Simulation summary

Mg₂Si₂As₃P (No. 5), calculated at 300 K
functional: DFT (r2SCAN)
frequency below which phonons contribute 50% of κ_L in 100 nm grains: 75 cm^-1
frequency below which phonons contribute 90% of κ_L in 100 nm grains: 148 cm^-1

RuAsP (No. 31), calculated at 600 K
functional: DFT (r2SCAN)
frequency below which phonons contribute 50% of κ_L in 100 nm grains: 128 cm^-1
frequency below which phonons contribute 90% of κ_L in 100 nm grains: 229 cm^-1

antiperovskite Sr₃SbN, calculated at 300 K
functional: r²SCAN+rVV10
frequency below which phonons contribute 50% of κ_L in 100 nm grains: 77 cm^-1
frequency below which phonons contribute 90% of κ_L in 100 nm grains: 310 cm^-1

PtSiSb (Pbca), at 600 K
functional: DFT (r2SCAN)
frequency below which phonons contribute 50% of κ_L in 100 nm grains: 69 cm^-1
frequency below which phonons contribute 90% of κ_L in 100 nm grains: 115 cm^-1

BaSnO₂ (No. 14), calculated at 300 K
functional: DFT (r2SCAN)
frequency below which phonons contribute 50% of κ_L in 100 nm grains: 45 cm^-1
frequency below which phonons contribute 90% of κ_L in 100 nm grains: 459 cm^-1

CoGeO₃ (No. 15), calculated at 600 K
functional: r²SCAN+U
frequency below which phonons contribute 50% of κ_L in 100 nm grains: 80 cm^-1
frequency below which phonons contribute 90% of κ_L in 100 nm grains: 223 cm^-1

CoP2O6 (C2/c), at 600 K
functional: r²SCAN+U
frequency below which phonons contribute 50% of κ_L in 100 nm grains: 123 cm^-1
frequency below which phonons contribute 90% of κ_L in 100 nm grains: 740 cm^-1

LaZn₂PN₄ (No. 121), calculated at 300 K
functional: DFT (r2SCAN)
frequency below which phonons contribute 50% of κ_L in 100 nm grains: 86 cm^-1
frequency below which phonons contribute 90% of κ_L in 100 nm grains: 264 cm^-1

PtP₂O₆F₂ (No. 147), calculated at 300 K
functional: r²SCAN+rVV10
frequency below which phonons contribute 50% of κ_L in 100 nm grains: 65 cm^-1
frequency below which phonons contribute 90% of κ_L in 100 nm grains: 169 cm^-1

Sc3SbTe3 (I4132), at 300 K
functional: r²SCAN+rVV10
frequency below which phonons contribute 50% of κ_L in 100 nm grains: 66 cm^-1
frequency below which phonons contribute 90% of κ_L in 100 nm grains: 127 cm^-1

MnGa2S4 (P-42m), at 300 K
functional: DFT (r2SCAN)
frequency below which phonons contribute 50% of κ_L in 100 nm grains: 68 cm^-1
frequency below which phonons contribute 90% of κ_L in 100 nm grains: 122 cm^-1

Ni₃TeO₆ (No. 146), calculated at 600 K
functional: r²SCAN+U
frequency below which phonons contribute 50% of κ_L in 100 nm grains: 95 cm^-1
frequency below which phonons contribute 90% of κ_L in 100 nm grains: 183 cm^-1

YBiOS₂ (No. 129), calculated at 600 K
functional: r²SCAN+rVV10
frequency below which phonons contribute 50% of κ_L in 100 nm grains: 97 cm^-1
frequency below which phonons contribute 90% of κ_L in 100 nm grains: 430 cm^-1

Ba7Pd(BO3)6 (R-3), at 600 K
functional: DFT (r2SCAN)
frequency below which phonons contribute 50% of κ_L in 100 nm grains: 41 cm^-1
frequency below which phonons contribute 90% of κ_L in 100 nm grains: 122 cm^-1

Zn₅In₂S₈ (No. 119), calculated at 300 K
functional: DFT (r2SCAN)
frequency below which phonons contribute 50% of κ_L in 100 nm grains: 52 cm^-1
frequency below which phonons contribute 90% of κ_L in 100 nm grains: 91 cm^-1

CaMnP₂O₇ (No. 2), calculated at 600 K
functional: r²SCAN+U
frequency below which phonons contribute 50% of κ_L in 100 nm grains: 80 cm^-1
frequency below which phonons contribute 90% of κ_L in 100 nm grains: 559 cm^-1

AgCuIn2S4 (I-4), at 300 K
functional: DFT (r2SCAN)
frequency below which phonons contribute 50% of κ_L in 100 nm grains: 35 cm^-1
frequency below which phonons contribute 90% of κ_L in 100 nm grains: 96 cm^-1

NiPtHfO6 (P42nm), at 600 K
functional: r²SCAN+U
frequency below which phonons contribute 50% of κ_L in 100 nm grains: 71 cm^-1
frequency below which phonons contribute 90% of κ_L in 100 nm grains: 201 cm^-1

BaZnOTe (No. 186), calculated at 300 K
functional: r²SCAN+rVV10
frequency below which phonons contribute 50% of κ_L in 100 nm grains: 56 cm^-1
frequency below which phonons contribute 90% of κ_L in 100 nm grains: 113 cm^-1

Ca₂HfTiO₆ (No. 14), calculated at 600 K
functional: DFT (r2SCAN)
frequency below which phonons contribute 50% of κ_L in 100 nm grains: 83 cm^-1
frequency below which phonons contribute 90% of κ_L in 100 nm grains: 311 cm^-1

Gd₂CuO₄ (No. 64), calculated at 300 K
functional: DFT (r2SCAN)
frequency below which phonons contribute 50% of κ_L in 100 nm grains: 80 cm^-1
frequency below which phonons contribute 90% of κ_L in 100 nm grains: 409 cm^-1

Sr₂ZnAsP (No. 36), calculated at 300 K
functional: r²SCAN+rVV10
frequency below which phonons contribute 50% of κ_L in 100 nm grains: 55 cm^-1
frequency below which phonons contribute 90% of κ_L in 100 nm grains: 146 cm^-1

BaGd2ZnO5 (Pnma), at 600 K
functional: DFT (r2SCAN)
frequency below which phonons contribute 50% of κ_L in 100 nm grains: 55 cm^-1
frequency below which phonons contribute 90% of κ_L in 100 nm grains: 259 cm^-1

NiGa2S4 (C2), at 300 K
functional: DFT (r2SCAN)
frequency below which phonons contribute 50% of κ_L in 100 nm grains: 68 cm^-1
frequency below which phonons contribute 90% of κ_L in 100 nm grains: 133 cm^-1

ScZr₃F₁₅ (No. 167), calculated at 600 K
functional: DFT (r2SCAN)
frequency below which phonons contribute 50% of κ_L in 100 nm grains: 83 cm^-1
frequency below which phonons contribute 90% of κ_L in 100 nm grains: 259 cm^-1

Gd₂GeO₅ (No. 15), calculated at 600 K
functional: DFT (r2SCAN)
frequency below which phonons contribute 50% of κ_L in 100 nm grains: 50 cm^-1
frequency below which phonons contribute 90% of κ_L in 100 nm grains: 284 cm^-1

ScTaSi₂O₈ (No. 119), calculated at 300 K
functional: DFT (r2SCAN)
frequency below which phonons contribute 50% of κ_L in 100 nm grains: 120 cm^-1
frequency below which phonons contribute 90% of κ_L in 100 nm grains: 345 cm^-1

Tb₂CuGe₄O₁₂ (No. 2), calculated at 300 K
functional: DFT (r2SCAN)
frequency below which phonons contribute 50% of κ_L in 100 nm grains: 64 cm^-1
frequency below which phonons contribute 90% of κ_L in 100 nm grains: 233 cm^-1

W₃MoTe₆Se₂ (No. 187), calculated at 600 K
functional: r²SCAN+rVV10
frequency below which phonons contribute 50% of κ_L in 100 nm grains: 64 cm^-1
frequency below which phonons contribute 90% of κ_L in 100 nm grains: 102 cm^-1

LiCrSnS₄ (No. 74), calculated at 300 K
functional: DFT (r2SCAN)
frequency below which phonons contribute 50% of κ_L in 100 nm grains: 70 cm^-1
frequency below which phonons contribute 90% of κ_L in 100 nm grains: 230 cm^-1

Ba₂LaF₆ (No. 71), calculated at 300 K
functional: DFT (r2SCAN)
frequency below which phonons contribute 50% of κ_L in 100 nm grains: 56 cm^-1
frequency below which phonons contribute 90% of κ_L in 100 nm grains: 131 cm^-1

olivine FePO4 (Pnma), at 300 K
functional: r²SCAN+U
frequency below which phonons contribute 50% of κ_L in 100 nm grains: 91 cm^-1
frequency below which phonons contribute 90% of κ_L in 100 nm grains: 212 cm^-1